First-principles data

Compound	Space group	Case	Functional	Remark	Surface energy γ [J m⁻²]
(101)-oriented tetragonal In12Sn3Zr5 surface	I4/m	-	r2SCAN	-	0.98
(100)-oriented cubic CoLaSi surface	P2_13	no spin	r2SCAN	-	1.45
(010)-oriented monoclinic Bi3S4SbSe3Te surface	Cm	-	r2SCAN+rVV10	-	0.51
(111)-oriented cubic BeNbNi6 surface	Pm-3m	-	r2SCAN	-	2.37
(131)-oriented orthorhombic CMoN2Nb2 surface	Amm2	-	r2SCAN	-	2.68
(110)-oriented tetragonal HfO6Pb2 surface	P4_2/mnm	-	r2SCAN	-	1.04
(11-21)-oriented trigonal In3Pt2 surface	P-3m1	-	r2SCAN	-	0.96
(210)-oriented orthorhombic In4Pt2Y5 surface	Pbam	-	r2SCAN	-	1.22
Os2As2TeSe	P21	(11-1) surface	r2SCAN+rVV10	may be polar	1.57
(01-13)-oriented trigonal KLa2SbTe2 surface	P-3m1	-	r2SCAN+rVV10	-	0.50
Ca8Mn15CoP16	P1	(201) surface	r2SCAN	may be polar	1.06
(321)-oriented cubic Ga4Mn surface	Im-3m	-	r2SCAN	-	1.15
Hf3Ge2As4	Pnma	(121) surface	r2SCAN+rVV10	-	1.39
(100)-oriented orthorhombic IrOsS2SbTe surface	Pca2_1	-	r2SCAN+rVV10	-	1.47
(212)-oriented orthorhombic BiCdO6PZn surface	Pnma	-	PBEsol	-	0.69
(110)-oriented orthorhombic Ba2Bi4Li4Sr surface	Immm	-	r2SCAN+rVV10	-	0.65